lanthanum tin oxide (La₅Sn₃O) (Fmmm), S atom occupying an O lattice site, 1-in-4 replacement by r²SCAN → lattice constant a 12.29 Å, lattice constant b 12.28 Å, lattice constant c 14.88 Å, mean distance from the doped site to its 4 nearest neighbours 2.690 Å, change in volume per atom 1.234 %
hafnium tantalum aluminum carbide (Hf₄Ta₂Al₃C₃) (C2/c), neutral C vacancy (site 1 of 2), 24-atom host supercell by r²SCAN → density of states within about 0.4 eV of the Fermi level 0.432 states/eV per atom
tantalum tungsten silicide (TaWSi) (P6̄2m) by r2SCAN-L → volume 15 Å³ per atom
Pd2AgSn4 (R-3m) by MACE-MPA-0 (machine-learned potential) → volume 23 Å³ per atom
palladium cobalt germanide (PdCoGe) (P6̄2m), Mn atom occupying a Co lattice site, 1-in-9 replacement by PET-OMat-S (machine-learned potential) (remark: not the ground state) → substitution energy -0.6 eV
RbBC₄N₄ (I4₁/a), Si atom occupying a B lattice site, 1-in-4 replacement by r2SCAN+rVV10 (remark: doubtful: the cell isn't fully relaxed) → substitution energy 2.7 eV
intermetallic Y₄Zn₃Sn (R3̄m) by r²SCAN → lattice constant a 5.096 Å, lattice constant c 25.24 Å, density 5.884 g/cm³, mean distance to the nearest neighbour 3.014 Å, shortest distance between two atoms 2.948 Å
intermetallic LuMn₄Al₈ (C2/m), Ni atom occupying an Al lattice site (14-fold site), 1-in-16 replacement by GGA-PBEsol → substitution energy 0.7 eV